r2SCAN+rVV10//rev-vdW-DF2 predicts that the reaction CH3N(CH2)NH2* + O* → CH3N(CH)NH2* + OH* on the Ru(0001) surface (remark: not checked against measurements) has an energy of reaction with all species adsorbed separately of 0.62 eV. r2SCAN+rVV10//rev-vdW-DF2 predicts that Mo(OH)Cl3* dissociation into MoCl3* and OH* on Mo(110) (remark: this method puts whole depositions too far uphill) has an energy of reaction with all species adsorbed separately of 0.41 eV.